{"formula": "amorphous InGaZnO4 (cooled at 270 K/ps)", "case": "O atom (bonded to 3 In and 1 Ga at 1.95 to 2.29 Å), defect-free, quenched sample 3", "xc": "LAK on r2SCAN geometries", "remark": "such values missed their lab check; a learned potential made the glass", "¹⁷O quadrupolar coupling constant C_Q [MHz]": -2.39}